DFT results

- monoclinic TiMo3S5Se3 (space group No. 8): OFR2 density of states within about 0.4 eV of the Fermi energy 0.316 states/eV per atom
- tetragonal MgYPd5P2 (space group No. 123), substitutional Co impurity at the Pd site (Co_{Pd}) (14-fold site), 1 out of 20: PBEsol density of states within about 0.4 eV of the Fermi energy 0.365 states/eV per atom, degree of spin polarisation around EF -24.92 %, net magnetic moment of the simulation cell (spin only) 0.682 μB, maximum atom-resolved spin moment 1.058 μB
- hexagonal Zr3V2Ge3 (space group No. 193), neutral vanadium vacancy (Vac_{V}), supercell of 32 atoms: r2SCAN density of states within about 0.4 eV of the Fermi energy 0.583 states/eV per atom
- orthorhombic Sr2PtCu3Ge4 (space group No. 21), substitutional Bi impurity at the Ge site (Bi_{Ge}) (site 3 of 3), 1 out of 12: HSEsol density of states within about 0.4 eV of the Fermi energy 0.334 states/eV per atom
- tetragonal HfPt6Ga (space group No. 123), neutral Ga on the Pt site (Ga_{Pt}) (next to 4 Hf and 8 Pt), supercell of 32 atoms: HSE06 density of states within about 0.4 eV of the Fermi energy 0.246 states/eV per atom
- orthorhombic Mo4MnB2Si (space group No. 69), substitutional Fe impurity at the Mo site (Fe_{Mo}), 1 out of 16: PBEsol (remark: not the ground state) density of states within about 0.4 eV of the Fermi energy 0.660 states/eV per atom, degree of spin polarisation around EF 9.87 %, net magnetic moment of the simulation cell (spin only) 9.593 μB, maximum atom-resolved spin moment 1.831 μB
- monoclinic V5Al (space group No. 12): mBEEF density of states within about 0.4 eV of the Fermi energy 1.035 states/eV per atom
- tetragonal Sr4Bi2Sb (space group No. 122), neutral Sr self-interstitial (Sr_{i}), supercell of 28 atoms: PBEsol density of states within about 0.4 eV of the Fermi energy 0.511 states/eV per atom